Simulation summary

Crystal, Case, Method, Remark, Result
a-CaMgSi2O6, "reaction Mg-O + NH3 → Mg-NH2 + H-O of one molecule with one Mg-O bond, one 1.96 Å bond picked as representative, attacked Mg with 4 O and leaving O with 1 Si + 1 Mg + 1 Ca at 104°/127° to the bond", r2SCAN on r2SCAN+rVV10 geometries, the same calculation in r2SCAN+rVV10 missed its lab check on reaction energies; a learned potential made the glass; other bonds change too; the search is unsure in glasses with a metal; the attacked bond doesn't fully break, "reaction energy ΔE referenced to the isolated molecule and the bare glass, negative if favorable 1.71 eV"
bare β-Ga2O3(010), "ligand transfer O* + Hacac → O-H* + acac*, which hands acac to a top Ga atom (originally bonded to 3 O), 1.37 nm² cell", ωB97M-V//r2SCAN+rVV10, "not checked against measurements; the surface is metastable, as it has a lower form", "E_product − E_reactants, with the surface in its lowest-energy form found -3.91 eV"
dissociation of adsorbed CO2 into adsorbed CO and O on Rh(100), -, r2SCAN+rVV10//rev-vdW-DF2, not checked against measurements, reaction energy with each species adsorbed separately -0.67 eV
the reaction Sc(Me-amd)3* + H* → Sc(Me-amd)2* + HMe-amd* on Sc/Si-terminated ScSi(010) (axes c < a < b), "HMe-amd: N,N'-dimethylacetamidine, Me-amd: N,N'-dimethylacetamidinate", r2SCAN+rVV10//rev-vdW-DF2, this method puts whole depositions too far uphill, reaction energy with each species adsorbed separately 0.64 eV
a-TiO2, "reaction Ti-O + CH3OH → Ti-OCH3 + H-O of one molecule with one Ti-O bond, one site chosen for a low-lying TS, d(Ti–O) = 2.08 Å, ∠Ti–O–Ti = 143°, 5 O on the attacked Ti, 2 Ti on the leaving O", r2SCAN+rVV10, this method missed its lab check on reaction energies; a learned potential made the glass; other bonds change too; the search is unsure in glasses with a metal; the attacked bond doesn't fully break, "reaction energy ΔE referenced to the isolated molecule and the bare glass, negative if favorable -0.21 eV"
the reaction CH3CO* → CH2CO* + H* on Al/Ru-terminated RuAl(110), -, RPBE//rev-vdW-DF2, not checked against measurements, reaction energy with each species adsorbed separately 0.14 eV
the reaction Ru(EtCp)(dmpd)* + O* → Ru(dmpd)* + cyclo[C(CH2CH3)CHCH(O)CHCH]* on Ru(10-11), "dmpd: 2,4-dimethylpentadienyl", rev-vdW-DF2, this method puts whole depositions too far uphill, reaction energy with each species adsorbed separately -2.24 eV
"Ge(110), with one H on each top Ge atom", "etch step (*Ge)(*GeH)2GeI + I2(g) → (*Ge)(*GeH)GeI2 + *GeHI (I2 breaking the Ge-Ge chain bond), 1.36 nm² cell", rev-vdW-DF2//r2SCAN+rVV10, "not checked against measurements; a ligand bridges two atoms, which the equation doesn't show; other bonds change too", reaction energy relative to the separated reactants 0.63 eV
the reaction cyclo[C(CCH3)CHCHCHCH]* → cyclo[C(CCH2)CHCHCHCH]* + H* on Co/Si-terminated CoSi2(110), -, optB88-vdW//rev-vdW-DF2, not checked against measurements; the surface itself rearranges, reaction energy with each species adsorbed separately 0.68 eV
"Si2H6* + F* → SiH3SiH2* + HF* at the Si-terminated (021) facet of ZrSi2, Miller indices referred to axes c < a < b", -, RPBE//rev-vdW-DF2, not checked against measurements; a pose with a barely broken bond is lower, reaction energy with each species adsorbed separately 0.14 eV
the reaction CH2CNH* → CH2CN* + H* on Hf/N-terminated HfN(100), -, r2SCAN+rVV10//rev-vdW-DF2, not checked against measurements, reaction energy with each species adsorbed separately -0.55 eV
a-SnO2, "reaction Sn-O + HCl → Sn-Cl + H-O of one molecule with one Sn-O bond, one bond chosen as representative, 2.07 Å long, coordination 5 O at the attacked Sn and 3 Sn at the leaving O, angles to the bond at that O 113° and 128°", PBE0-D3(BJ) on r2SCAN+rVV10 geometries, the same calculation in r2SCAN+rVV10 missed its lab check on reaction energies; a learned potential made the glass; other bonds change too; the search is unsure in glasses with a metal; the molecule falls apart with no barrier; the attacked bond doesn't fully break; includes a lasting rearrangement of the glass, "reaction energy ΔE referenced to the isolated molecule and the bare glass, negative if favorable 2.25 eV"
reaction Ta((CH3)3CN)(HN(CH3)2)(N(CH3)2)2(NH)* → Ta((CH3)3CN)(N(CH3)2)2(NH)* + HN(CH3)2* on N-terminated ε-TaN(10-11), -, r2SCAN+rVV10//rev-vdW-DF2, this method puts whole depositions too far uphill, reaction energy with each species adsorbed separately -1.75 eV
CH2NH2(ads) → CH2(ads) + NH2(ads) on Al-terminated ZrAl3-type ZrAl3(110), -, optB88-vdW//rev-vdW-DF2, not checked against measurements, reaction energy with each species adsorbed separately -1.27 eV
Si(111) with one H on each top Si atom, "etch step (*Si)SiF3 + F(g) → *Si• + SiF4(g) (F• breaking the last Si-Si back bond), cell area 1.15 nm²", r2SCAN+rVV10, not checked against measurements; its electronic state is in doubt, E(adsorbed products) − E(separated reactants) -3.99 eV; desorption energy (E_des) of the gas-phase product 0.22 eV
the reaction SiHCl3* → SiHCl2* + Cl* on Si-terminated C54-TiSi2(111) precovered with 4.4 CH3CH(CH3)O per nm², 1.36 nm² cell, rev-vdW-DF2, "not checked against measurements; the surface itself rearranges; the layer rearranges into a lower form than its reference; the layer rearranges into a higher form than its reference, and a lower one may exist; an adsorbed state may be short-lived; the layer has a lower arrangement that the search missed; the search may have missed a lower arrangement of the layer", reaction energy with each species adsorbed separately 0.81 eV
otherwise clean GaAs(001)-β2(2×4), "reaction AsH3(g) + CH3* → AsH2* + CH4(g) (exchange with a surface group; the molecule's H atom bonds to the surface group's C atom, and the rest of the molecule stays on the surface) at a surface Ga atom at the trench's edge, a neighbouring As bears H, 2.55 nm² cell", HSE06-D3(BJ)//r2SCAN+rVV10, not checked against measurements, "reaction energy with both reactants and products at infinite separation -0.51 eV; reaction energy from separated reactants to separated products, best site found -1.07 eV; reaction energy excluding product desorption (separated reactants to adsorbed products) -0.79 eV"
"(110) surface of zinc-blende ZnS with a H2S coverage of one per top Zn, one third of it dissociated into SH and H", "etch step *Zn + *SH + HCl(g) → *Zn-Cl + H2S(g) (HCl turning SH into H2S), cell area 1.22 nm²", r2SCAN+rVV10, not checked against measurements; the product is barely a minimum; the reference surface relaxed to a lower form, E(adsorbed products) − E(separated reactants) 0.03 eV
a-Nb2O5, "reaction Nb-O + CH3OH → Nb-OCH3 + H-O of one molecule with one Nb-O bond, one bond chosen as representative, 2.15 Å long, coordination 6 O at the attacked Nb and 3 Nb at the leaving O, angles to the bond at that O 118° and 131°", r2SCAN+rVV10, this method missed its lab check on reaction energies; a learned potential made the glass; other bonds change too; the search is unsure in glasses with a metal; the attacked bond doesn't fully break, "reaction energy ΔE referenced to the isolated molecule and the bare glass, negative if favorable 0.71 eV"
a-Hf2Si2O5N2, "reaction Hf-O + HBr → Hf-Br + H-O of one molecule with one Hf-O bond, one 2.01 Å Hf–O linkage selected for low TS energy, attack at the Hf center bearing 5 O and 1 N, leaving O carrying 1 Si and 2 Hf at 94° and 162° to the linkage", rev-vdW-DF2 on r2SCAN+rVV10 geometries, the same calculation in r2SCAN+rVV10 missed its lab check on reaction energies; a learned potential made the glass; other bonds change too; the search is unsure in glasses with a metal; the molecule falls apart with no barrier, "reaction energy ΔE referenced to the isolated molecule and the bare glass, negative if favorable 0.30 eV"
hydroxylated α-cristobalite SiO2(101) with 4.9 single silanols per nm², "reaction O-Ta(NMe2)4* + O3 → O-Ta(NMe2)3(NMeCH2-OOOH)* (oxidant's insertion; following O-H* + Ta(NMe2)5 → O-Ta(NMe2)4* + HNMe2; the grafted Ta is bonded to one O of the surface), surface supercell of 1.63 nm²", rev-vdW-DF2//r2SCAN+rVV10, not checked against measurements, reaction energy from separated reactants to product -2.12 eV
Ni(CO)* → Ni* + CO* step on a NiSi2(111) surface terminated by Si and precovered with 10.4 Si atoms per nm², A = 1.15 nm², optB88-vdW//rev-vdW-DF2, this method puts whole depositions too far uphill, reaction energy with each species adsorbed separately 1.29 eV
bare (111) surface of cubic bixbyite In2O3, "etch step *OH + *OH → *O + H2O(g) (H2O forming from OH and a neighbouring OH; once the site has reacted with 2 HBr), in-plane cell area of 1.78 nm²", r2SCAN+rVV10, not checked against measurements; other bonds change too; the initial surface may have a lower form, "reaction energy (to the separated products, at the best site found) 2.32 eV"
the reaction SiHCl3* → SiCl3* + H* on Cu(111), -, optB88-vdW//rev-vdW-DF2, not checked against measurements, reaction energy with each species adsorbed separately -0.42 eV